Computed values

Si-C bond-breaking step in wet etching of low-k SiCOH (modeled by the Si(CH₃)₃-CH₃ cluster) by aqueous OH⁻, 3 additional explicit water molecules, 1 M etchant, direct pathway without adduct formation by LC-ωPBE-D3(BJ)/SMD//B3LYP-D4 (remark: this method missed its lab check) -> Gibbs energy of the reactant complex relative to the separated reactants (25 °C) 29.6 kJ/mol, Gibbs energy of the transition state relative to the separated reactants (Si-O forms, Si-C breaks and 2 H transfers, 25 °C) 191.2 kJ/mol, Gibbs energy of the product complex relative to the separated reactants (25 °C) -73.4 kJ/mol